First-principles data

polar orthorhombic (Pca21) ZrO2 with Si on 6.25% of the cation sites, (111) film at 0% biaxial strain, one quasi-random Zr30Si2O64 cell, single domain, axis 1 the long one and 3 along the polarization as counted from fluorite by r2SCAN+rVV10 → frozen-ion piezoelectric stress coefficient e33 0.54 C m⁻², internal-relaxation part of the piezoelectric stress coefficient e33 -2.14 C m⁻², frozen-ion elastic constant C33 448 GPa
polar orthorhombic (Pca21) ZrO2 with N on 3.12% of the anion sites and compensating vacancies on 1.56% of the O sites, (111) film at -2% biaxial strain, Zr32O61N2 cell, single domain, axis 1 the long one and 3 along the polarization as counted from fluorite by r2SCAN+rVV10 → frozen-ion piezoelectric stress coefficient e33 0.62 C m⁻², internal-relaxation part of the piezoelectric stress coefficient e33 -2.30 C m⁻², frozen-ion elastic constant C33 448 GPa
wurtzite AlN with Sc on 41.7% of the cation sites, (0001) film at -1% biaxial strain, one quasi-random Al28Sc20N48 cell, single domain by r2SCAN+rVV10 (remark: functionals disagree widely) → frozen-ion piezoelectric stress coefficient e33 -0.58 C m⁻², internal-relaxation part of the piezoelectric stress coefficient e33 3.00 C m⁻²
polar orthorhombic (Pca21) HfO2 with Gd on 6.25% of the cation sites, Si on 3.12% of the cation sites and compensating vacancies on 1.56% of the O sites, stress-free, one quasi-random Hf29Gd2SiO63 cell, single domain, axis 1 the long one and 3 along the polarization as counted from fluorite by r2SCAN+rVV10 → frozen-ion piezoelectric stress coefficient e33 0.57 C m⁻², internal-relaxation part of the piezoelectric stress coefficient e33 -1.38 C m⁻², frozen-ion elastic constant C33 449 GPa
ZrO₂ (polar orthorhombic Pca2₁) doped with Lu on 6.25% of the cation sublattice and charge-balanced by vacancies on 1.56% of O sites, (001) layer strained biaxially by -2%, random alloy modelled by a single Zr₃₀Lu₂O₆₃ SQS, no domain walls, long axis as 1 and polarization direction as 3, fluorite taken as the nonpolar reference by r2SCAN+rVV10 (remark: functionals disagree widely) → frozen-ion piezoelectric stress coefficient e33 0.66 C m⁻², internal-relaxation part of the piezoelectric stress coefficient e33 -1.48 C m⁻²
wurtzite AlN with Sr on 8.33% of the cation sites and Si on 8.33% of the cation sites, stress-free, one quasi-random Al40Sr4Si4N48 cell, single domain by r2SCAN+rVV10 → frozen-ion piezoelectric stress coefficient e33 -0.46 C m⁻², internal-relaxation part of the piezoelectric stress coefficient e33 1.71 C m⁻², frozen-ion elastic constant C33 444 GPa
wurtzite Al₀.₆₇Sc₀.₃₃N alloyed with Zn and Ti at 2.08% and 2.08% of the cation sites, respectively, fully relaxed, single Al₃₀Sc₁₆TiZnN₄₈ SQS, single domain by r2SCAN+rVV10 → frozen-ion piezoelectric stress coefficient e33 -0.53 C m⁻², internal-relaxation part of the piezoelectric stress coefficient e33 3.19 C m⁻², frozen-ion elastic constant C33 358 GPa
cerium-doped Hf₀.₅Zr₀.₅O₂ in the polar Pca2_1 phase, Ce on 6.25% of cation sites, (111) layer strained biaxially by -2%, random alloy modelled by a single Hf₁₅Zr₁₅Ce₂O₆₄ SQS, no domain walls, long axis as 1 and polarization direction as 3, fluorite taken as the nonpolar reference by r2SCAN+rVV10 → frozen-ion piezoelectric stress coefficient e33 0.65 C m⁻², internal-relaxation part of the piezoelectric stress coefficient e33 -2.64 C m⁻², frozen-ion elastic constant C33 454 GPa
germanium-doped ZrO₂ in the polar Pca2_1 phase, Ge on 6.25% of cation sites, (111) layer strained biaxially by 0%, random alloy modelled by a single Zr₃₀Ge₂O₆₄ SQS, no domain walls, long axis as 1 and polarization direction as 3, fluorite taken as the nonpolar reference by r2SCAN+rVV10 → frozen-ion piezoelectric stress coefficient e33 0.59 C m⁻², internal-relaxation part of the piezoelectric stress coefficient e33 -2.58 C m⁻², frozen-ion elastic constant C33 435 GPa
Hf₀.₅Zr₀.₅O₂ (polar orthorhombic Pca2₁) doped with Y on 6.25% of the cation sublattice and charge-balanced by vacancies on 1.56% of O sites, (111) layer strained biaxially by +2%, random alloy modelled by a single Hf₁₅Zr₁₅Y₂O₆₃ SQS, no domain walls, long axis as 1 and polarization direction as 3, fluorite taken as the nonpolar reference by r2SCAN+rVV10 → frozen-ion piezoelectric stress coefficient e33 0.57 C m⁻², internal-relaxation part of the piezoelectric stress coefficient e33 -1.90 C m⁻², frozen-ion elastic constant C33 413 GPa
ZrO₂ (polar orthorhombic Pca2₁) doped with Lu on 18.8% of the cation sublattice and charge-balanced by vacancies on 4.69% of O sites, mechanically free, single Zr₂₆Lu₆O₆₁ SQS, monodomain, long axis as 1, polarization as 3, sign of P taken from the fluorite reference by r2SCAN+rVV10 (remark: the polar phase is strongly distorted; functionals disagree widely) → frozen-ion piezoelectric stress coefficient e33 0.41 C m⁻², internal-relaxation part of the piezoelectric stress coefficient e33 -0.45 C m⁻²
Hf₀.₅Zr₀.₅O₂ (polar orthorhombic Pca2₁) doped with Ca on 3.12% of the cation sublattice and charge-balanced by vacancies on 1.56% of O sites, (111) layer strained biaxially by -2%, random alloy modelled by a single Zr₁₆Hf₁₅CaO₆₃ SQS, no domain walls, long axis as 1 and polarization direction as 3, fluorite taken as the nonpolar reference by r2SCAN+rVV10 → frozen-ion piezoelectric stress coefficient e33 0.60 C m⁻², internal-relaxation part of the piezoelectric stress coefficient e33 -2.49 C m⁻², frozen-ion elastic constant C33 452 GPa
titanium-doped HfO₂ in the polar Pca2_1 phase, Ti on 6.25% of cation sites, (111) layer strained biaxially by +1%, random alloy modelled by a single Hf₃₀Ti₂O₆₄ SQS, no domain walls, long axis as 1 and polarization direction as 3, fluorite taken as the nonpolar reference by r2SCAN+rVV10 → frozen-ion piezoelectric stress coefficient e33 0.63 C m⁻², internal-relaxation part of the piezoelectric stress coefficient e33 -2.46 C m⁻², frozen-ion elastic constant C33 448 GPa
Pca2₁ HfO₂ with Lu on 6.25% and Nb on 6.25% of the cation sites, mechanically free, single Hf₂₈Lu₂Nb₂O₆₄ SQS, monodomain, long axis as 1, polarization as 3, sign of P taken from the fluorite reference by r2SCAN+rVV10 → frozen-ion piezoelectric stress coefficient e33 0.63 C m⁻², internal-relaxation part of the piezoelectric stress coefficient e33 -2.03 C m⁻², frozen-ion elastic constant C33 449 GPa
polar orthorhombic (space group No. 29) HfO₂ with Si on 6.25% of cation sites and uncompensated V_O on 1.56% of the O sublattice, mechanically free, single Hf₃₀Si₂O₆₃ SQS, monodomain, long axis as 1, polarization as 3, sign of P taken from the fluorite reference by r2SCAN+rVV10 → frozen-ion piezoelectric stress coefficient e33 0.53 C m⁻², internal-relaxation part of the piezoelectric stress coefficient e33 -2.26 C m⁻², frozen-ion elastic constant C33 460 GPa
wurtzite-type Al₀.₇₅Sc₀.₂₅N containing O at 6.25% of anion sites and charge-balancing cation vacancies at 2.08% of cation sites, (0001) film, equibiaxial strain -1%, one SQS realization (Al₃₅Sc₁₂N₄₅O₃), single polarization domain by r2SCAN+rVV10 → frozen-ion piezoelectric stress coefficient e33 -0.54 C m⁻², internal-relaxation part of the piezoelectric stress coefficient e33 2.34 C m⁻², frozen-ion elastic constant C33 402 GPa
wurtzite AlN alloyed with Ca and Si at 8.33% and 8.33% of the cation sites, respectively, (0001) film, equibiaxial strain -2%, one SQS realization (Al₄₀Ca₄Si₄N₄₈), single polarization domain by r2SCAN+rVV10 → frozen-ion piezoelectric stress coefficient e33 -0.53 C m⁻², internal-relaxation part of the piezoelectric stress coefficient e33 1.67 C m⁻², frozen-ion elastic constant C33 488 GPa
titanium-doped Hf₀.₅Zr₀.₅O₂ in the polar Pca2_1 phase, Ti on 6.25% of cation sites, (111) layer strained biaxially by +2%, random alloy modelled by a single Hf₁₅Zr₁₅Ti₂O₆₄ SQS, no domain walls, long axis as 1 and polarization direction as 3, fluorite taken as the nonpolar reference by r2SCAN+rVV10 → frozen-ion piezoelectric stress coefficient e33 0.61 C m⁻², internal-relaxation part of the piezoelectric stress coefficient e33 -2.53 C m⁻², frozen-ion elastic constant C33 427 GPa
polar orthorhombic (Pca21) ZrO2 with Ga on 6.25% of the cation sites and compensating vacancies on 1.56% of the O sites, stress-free, one quasi-random Zr30Ga2O63 cell, single domain, axis 1 the long one and 3 along the polarization as counted from fluorite by r2SCAN+rVV10 → frozen-ion piezoelectric stress coefficient e33 0.58 C m⁻², internal-relaxation part of the piezoelectric stress coefficient e33 -1.91 C m⁻², frozen-ion elastic constant C33 431 GPa
wurtzite AlN alloyed with Ga and Lu at 12.5% and 12.5% of the cation sites, respectively, fully relaxed, single Al₃₆Ga₆Lu₆N₄₈ SQS, single domain by r2SCAN+rVV10 → frozen-ion piezoelectric stress coefficient e33 -0.54 C m⁻², internal-relaxation part of the piezoelectric stress coefficient e33 2.14 C m⁻², frozen-ion elastic constant C33 427 GPa
wurtzite AlN containing 33.3 at.% yttrium relative to total cations, fully relaxed, single Al₃₂Y₁₆N₄₈ SQS, single domain by r2SCAN+rVV10 → frozen-ion piezoelectric stress coefficient e33 -0.52 C m⁻², internal-relaxation part of the piezoelectric stress coefficient e33 2.62 C m⁻², frozen-ion elastic constant C33 354 GPa
carbon-doped Hf₀.₅Zr₀.₅O₂ in the polar Pca2_1 phase, C on 12.5% of cation sites, mechanically free, single Hf₁₄Zr₁₄C₄O₆₄ SQS, monodomain, long axis as 1, polarization as 3, sign of P taken from the fluorite reference by r2SCAN+rVV10 (remark: functionals disagree widely) → frozen-ion piezoelectric stress coefficient e33 0.47 C m⁻², internal-relaxation part of the piezoelectric stress coefficient e33 -0.99 C m⁻²
wurtzite Al0.83Sc0.17N with Y on 16.7% of the cation sites, stress-free, one quasi-random Al32Sc8Y8N48 cell, single domain by r2SCAN+rVV10 → frozen-ion piezoelectric stress coefficient e33 -0.50 C m⁻², internal-relaxation part of the piezoelectric stress coefficient e33 2.75 C m⁻², frozen-ion elastic constant C33 360 GPa
wz-ZnO, (0001) film, equibiaxial in-plane strain +3%, uniformly polarized single domain by r2SCAN+rVV10 → frozen-ion piezoelectric stress coefficient e33 -0.57 C m⁻², internal-relaxation part of the piezoelectric stress coefficient e33 2.41 C m⁻², frozen-ion elastic constant C33 268 GPa
Pca2₁ Hf₀.₅Zr₀.₅O₂ with La on 12.5% and Ta on 12.5% of the cation sites, mechanically free, single Hf₁₂Zr₁₂La₄Ta₄O₆₄ SQS, monodomain, long axis as 1, polarization as 3, sign of P taken from the fluorite reference by r2SCAN+rVV10 (remark: the polar phase is strongly distorted) → frozen-ion piezoelectric stress coefficient e33 0.45 C m⁻², internal-relaxation part of the piezoelectric stress coefficient e33 -3.27 C m⁻², frozen-ion elastic constant C33 431 GPa
wurtzite Al₀.₆₇Sc₀.₃₃N containing 8.33 at.% yttrium relative to total cations, (0001) film, equibiaxial strain +3%, one SQS realization (Al₂₈Sc₁₆Y₄N₄₈), single polarization domain by r2SCAN+rVV10 (remark: functionals disagree widely) → frozen-ion piezoelectric stress coefficient e33 -0.24 C m⁻², internal-relaxation part of the piezoelectric stress coefficient e33 4.02 C m⁻²
Hf₀.₅Zr₀.₅O₂ (polar orthorhombic Pca2₁) doped with La on 6.25% of the cation sublattice and charge-balanced by vacancies on 1.56% of O sites, (001) layer strained biaxially by +3%, random alloy modelled by a single Hf₁₅Zr₁₅La₂O₆₃ SQS, no domain walls, long axis as 1 and polarization direction as 3, fluorite taken as the nonpolar reference by r2SCAN+rVV10 → frozen-ion piezoelectric stress coefficient e33 0.52 C m⁻², internal-relaxation part of the piezoelectric stress coefficient e33 -3.18 C m⁻², frozen-ion elastic constant C33 393 GPa
silicon-doped ZrO₂ in the polar Pca2_1 phase, Si on 6.25% of cation sites, mechanically free, single Zr₃₀Si₂O₆₄ SQS, monodomain, long axis as 1, polarization as 3, sign of P taken from the fluorite reference by r2SCAN+rVV10 → frozen-ion piezoelectric stress coefficient e33 0.53 C m⁻², internal-relaxation part of the piezoelectric stress coefficient e33 -2.16 C m⁻², frozen-ion elastic constant C33 444 GPa
titanium-doped HfO₂ in the polar Pca2_1 phase, Ti on 12.5% of cation sites, (001) layer strained biaxially by 0%, random alloy modelled by a single Hf₂₈Ti₄O₆₄ SQS, no domain walls, long axis as 1 and polarization direction as 3, fluorite taken as the nonpolar reference by r2SCAN+rVV10 → frozen-ion piezoelectric stress coefficient e33 0.65 C m⁻², internal-relaxation part of the piezoelectric stress coefficient e33 -2.54 C m⁻², frozen-ion elastic constant C33 456 GPa
wurtzite AlN alloyed with Sr and Si at 12.5% and 12.5% of the cation sites, respectively, fully relaxed, single Al₃₆Sr₆Si₆N₄₈ SQS, single domain by r2SCAN+rVV10 → frozen-ion piezoelectric stress coefficient e33 -0.47 C m⁻², internal-relaxation part of the piezoelectric stress coefficient e33 1.52 C m⁻², frozen-ion elastic constant C33 436 GPa
polar orthorhombic (Pca21) ZrO2 with Si on 3.12% of the cation sites, stress-free, one quasi-random Zr31SiO64 cell, single domain, axis 1 the long one and 3 along the polarization as counted from fluorite by r2SCAN+rVV10 → frozen-ion piezoelectric stress coefficient e33 0.63 C m⁻², internal-relaxation part of the piezoelectric stress coefficient e33 -2.46 C m⁻², frozen-ion elastic constant C33 432 GPa
wurtzite AlN with Mg on 25% of the cation sites and Ta on 12.5% of the cation sites, (0001) film at +3% biaxial strain, one quasi-random Al30Mg12Ta6N48 cell, single domain by r2SCAN+rVV10 (remark: functionals disagree widely) → frozen-ion piezoelectric stress coefficient e33 -0.25 C m⁻², internal-relaxation part of the piezoelectric stress coefficient e33 3.60 C m⁻²